Simulation summary

Q: What does PBEsol give for the (11-20) Sc2Si3Y2 surface [#187] (7.1-Å-thick slab)?
A: The work function is 3.82 eV.

Q: What does PBEsol give for MgVF5 [C2/c]?
A: The volume is 12.3 Å³ per atom.

Task: estimate the revPBE+D3(BJ) result for the (100) As3BGa2 surface [#44] (3.8-Å-thick slab).
Answer: theoretical smallest direct gap 1.786 eV

Q: What does PBE give for GeO2S2Si [#5]?
A: The volume is 20.0 Å³ per atom.